Calculated properties

When Ba2 Fe1 O6 Ru1 (#225) (under uniaxial strain of +1.5% in the [111] direction, other dimensions fixed) is calculated with GGA-PBEsol, the magnetic moment is 0.67 μB/atom.